LuGa3 in Pm-3m, r2SCAN structure; PBEsol; ⟨v<sub>F</sub>⟩: 9.89 ×10⁵ m/s
LaNiAsO in #129, r2SCAN structure; HSE06; ⟨v<sub>F</sub>⟩: 6.84 ×10⁵ m/s
NbBe2 in Fd-3m, r2SCAN structure; HSE06; ⟨v<sub>F</sub>⟩: 4.85 ×10⁵ m/s
Y<sub>2</sub>Cu<sub>2</sub>In in #127, r2SCAN structure; r2SCAN with spin–orbit coupling; ⟨v<sub>F</sub>⟩: 4.19 ×10⁵ m/s
MoAs2 in C2/m, r2SCAN structure, axes b < c < a; r2SCAN; ⟨v<sub>F</sub>⟩: 4.29 ×10⁵ m/s
CuAl2-type Zr<sub>2</sub>Rh, r2SCAN structure; r2SCAN with spin–orbit coupling (remark: the lattice has imaginary phonons at 295 K in one or more functionals); ⟨v<sub>F</sub>⟩: 2.82 ×10⁵ m/s
Zr<sub>2</sub>PdSb<sub>3</sub> in #115, r2SCAN structure; r2SCAN with spin–orbit coupling; ⟨v<sub>F</sub>⟩: 5.94 ×10⁵ m/s
LuSi in #63, r2SCAN structure, axes c < a < b; PBEsol; ⟨v<sub>F</sub>⟩: 5.45 ×10⁵ m/s
CsHg<sub>2</sub> in #74, r2SCAN structure, axes a < b < c; r2SCAN with spin–orbit coupling; ⟨v<sub>F</sub>⟩: 4.09 ×10⁵ m/s
Zr<sub>5</sub>Te<sub>4</sub> in #87, r2SCAN structure; LAK; ⟨v<sub>F</sub>⟩: 3.21 ×10⁵ m/s
YMgZn in #189, r2SCAN structure; r2SCAN with spin–orbit coupling; ⟨v<sub>F</sub>⟩: 4.10 ×10⁵ m/s
Zr2Ni2In in P4/mbm, r2SCAN structure; LAK; ⟨v<sub>F</sub>⟩: 4.23 ×10⁵ m/s